Simulation summary

With r2SCAN ΔSCF on r2SCAN+rVV10 geometries, we obtain for a C atom (bonded to 2 O and C) of intact adsorbed tBuCOOH on dried non-crystalline SiO2 with strained, surface-exposed Si and free OH at an areal density of 1.4 nm⁻² (coverage = 0.69/nm2) (remark: not checked against measurements; one small patch, and a learned potential made the glass; the surface is metastable, as it has a lower form; at best metastable, as a reacted form is lower; less sure, as electrons probably drifted into a level that the hole pulls down) a core-level C 1s binding-energy shift (relative to C bonded to 2 O and C in gaseous tBuCOOH) of 1.07 eV and a final-state (screening) part of the C 1s shift (relative to C bonded to 2 O and C in gaseous tBuCOOH) of -1.32 eV.